Calculated properties

clean Si0.25Ge0.75(001)-2×1, band of the umbrella of CH3 bonded to Si (one mode per cell) at the reacting site after the step SiH3CH3(g) → SiH2CH3* + H* (at the two atoms of one dimer (bare Si and bare Si)), A_cell = 2.5 nm² | PBEsol (remark: the product may have lower forms) | harmonic frequency ω 1204 cm⁻¹
monoclinic ZrO2 in P21/c, F–Ti complex (F_i–Ti_Zr), ground-state structure at each charge state q | HSE06 (remark: not checked against measurements) | relaxation volume ΔV_rel of the -2 charge state, Fermi energy at the valence band edge -0.7 Å³ | relaxation volume in charge state -2 with the Fermi level at the conduction band minimum 0.5 Å³
one-third dissociated H2S monolayer on zinc-blende ZnS(110) (one molecule per surface Zn, fragments SH and H), band of the S-H stretch of weakly hydrogen-bonded SH2 bonded to Zn (the lower in wavenumber of 2 such; one mode per cell) at the reacting site before the step S-H* + MoO2Cl2 → S-MoO2Cl* + HCl, A_cell = 1.2 nm² | r2SCAN+rVV10 (remark: rough for a hydrogen-bonded group) | Morse-corrected vibrational frequency 2172 cm⁻¹
layer of (100)-oriented o-Hf0.5Zr0.5O2 with an amorphous SiO2 underlayer, added Al atom (bonded to 4 O at 1.74 to 1.84 Å; 1.2 Å into the orthorhombic Hf0.5Zr0.5O2 from the interface) at an O vacancy with 2 Al in place of Hf and Zr beside it (charge -2; 1.0 Å into the orthorhombic Hf0.5Zr0.5O2 from the interface) in a stack | HSE06 (remark: one small model of the interface; the alloy is an ordered stand-in) | ground-state intrinsic atomic orbital charge q_IAO of Al 1.24 e
α-AlF3 (01-12) surface with one additional AlF3 unit on it, ligand transfer F* + Sn(acac)2 → acac* + SnF(acac), which hands acac to the added Al atom (originally bonded to 5 F), A = 1.92 nm² per surface cell | rev-vdW-DF2//r2SCAN+rVV10 (remark: not checked against measurements) | ΔE_min of the bound states found relative to the separated reactants -2.79 eV
amorphous GaZnO_x (Ga/Zn = 5/1), O atom (bonded to 2 Ga and 1 Zn at 1.83 to 1.91 Å), melt-quench model no. 3, without defects | LAK on r2SCAN geometries (remark: such values missed their lab check; a learned potential made the glass) | electric quadrupole coupling constant C_Q of the O-17 nucleus 4.12 MHz
O vacancy in the near-interface region of SiO2 on polar-face Al0.25Ga0.75N, Al0.25Ga0.75N(000-1)/a-SiO2, N face, interface 2, 1.4 Å into a-SiO2, site coordinated by 2 Si | HSE06 (remark: one site in one model; a metastable level; this method missed its lab check) | thermodynamic charge transition level ε(+1/0) referenced to the Al0.25Ga0.75N valence band maximum 1.41 eV | energy from the +1/0 defect transition level up to the Al0.25Ga0.75N CBM 2.31 eV | +1/0 CTL referenced to the VBM of amorphous SiO2 2.27 eV | E_CBM(a-SiO2) − ε(+1/0) 5.20 eV
amorphous GaZnO_x (Ga/Zn = 2/1), O atom (bonded to 1 Ga and 2 Zn; 3.86 Å from the defect) at an O vacancy holding two H (charge +2; as one H on metal and a hydroxyl; the missing O was bonded to 2 Ga and 1 Zn; nearest metals Ga at 1.8 Å, Ga at 1.9 Å, Zn at 3.2 Å, Ga at 3.4 Å and Ga at 3.5 Å) | HSE06 on r2SCAN geometries (remark: such values missed their lab check; a learned potential made the glass) | electric quadrupole coupling constant C_Q of the O-17 nucleus -4.40 MHz